First-principles data

We ran r²SCAN on B2CS in I-42d (at 300 K) and found that its 3rd-order/2nd-order force ratio in percent for thermal displacements with classical statistics is 9, its percentage share of four-phonon interactions in the scattering of heat-conducting phonons is 1 and its percentage of κ_lat carried by phonon coherences is 0.00.

When α-aluminium fluoride (at 600 K) is calculated with r²SCAN, the 3rd-order/2nd-order force ratio in percent for thermal displacements with classical statistics is 19, the percentage share of four-phonon interactions in the scattering of heat-conducting phonons is 13 and the percentage of κ_lat carried by phonon coherences is 9.

We ran r2SCAN+U on WLuO4 in P2/c (at 300 K) and found that its 3rd-order/2nd-order force ratio in percent for thermal displacements with classical statistics is 14, its percentage share of four-phonon interactions in the scattering of heat-conducting phonons is 4 and its percentage of κ_lat carried by phonon coherences is 5.

We ran r²SCAN on copper selenate in P2_1/m (at 600 K) and found that its 3rd-order/2nd-order force ratio in percent for thermal displacements with classical statistics is 23, its percentage share of four-phonon interactions in the scattering of heat-conducting phonons is 25 and its percentage of κ_lat carried by phonon coherences is 23.

When SrBa8Sb6 in R-3 (at 600 K) is calculated with r2SCAN+rVV10, the 3rd-order/2nd-order force ratio in percent for thermal displacements with classical statistics is 28, the percentage share of four-phonon interactions in the scattering of heat-conducting phonons is 21 and the percentage of κ_lat carried by phonon coherences is 32.

We ran r²SCAN on defect chalcopyrite cadmium thiogallate (at 300 K) and found that its 3rd-order/2nd-order force ratio in percent for thermal displacements with classical statistics is 18, its percentage share of four-phonon interactions in the scattering of heat-conducting phonons is 11 and its percentage of κ_lat carried by phonon coherences is 1.

We ran r²SCAN on SnZr2Ca3N6 in C2/m (at 600 K) and found that its 3rd-order/2nd-order force ratio in percent for thermal displacements with classical statistics is 18, its percentage share of four-phonon interactions in the scattering of heat-conducting phonons is 13 and its percentage of κ_lat carried by phonon coherences is 18.

When zinc bromide in I4_1/acd (at 300 K) is calculated with r2SCAN+rVV10, the 3rd-order/2nd-order force ratio in percent for thermal displacements with classical statistics is 23, the percentage share of four-phonon interactions in the scattering of heat-conducting phonons is 15 and the percentage of κ_lat carried by phonon coherences is 31.

We ran r²SCAN on Sr3Rh2O6 in R-3c (at 300 K) and found that its 3rd-order/2nd-order force ratio in percent for thermal displacements with classical statistics is 16, its percentage share of four-phonon interactions in the scattering of heat-conducting phonons is 4 and its percentage of κ_lat carried by phonon coherences is 10.

When MgSr2Sb2 in Cmc2_1 (at 600 K) is calculated with r2SCAN+rVV10, the 3rd-order/2nd-order force ratio in percent for thermal displacements with classical statistics is 26, the percentage share of four-phonon interactions in the scattering of heat-conducting phonons is 11 and the percentage of κ_lat carried by phonon coherences is 13.

When CrPrTeO6 in P-31c (at 300 K) is calculated with r2SCAN+U, the 3rd-order/2nd-order force ratio in percent for thermal displacements with classical statistics is 13, the percentage share of four-phonon interactions in the scattering of heat-conducting phonons is 4 and the percentage of κ_lat carried by phonon coherences is 4.

We ran r²SCAN on Ba3ScRhO6 in R-3c (at 600 K) and found that its 3rd-order/2nd-order force ratio in percent for thermal displacements with classical statistics is 21, its percentage share of four-phonon interactions in the scattering of heat-conducting phonons is 8 and its percentage of κ_lat carried by phonon coherences is 15.